We ran r2SCAN+D3(BJ)+SOC on tetragonal Al$_{4}$GaIn$_{3}$Sr$_{2}$Ba$_{2}$ [I4mm, #107] (remark: doubtful: it includes the strain energy of another functional's geometry) and found that its formation energy referenced to the P4mm phases of BaSrGa$_{2}$Al$_{2}$ and BaSrIn$_{2}$Al$_{2}$ is 7.543 meV/atom.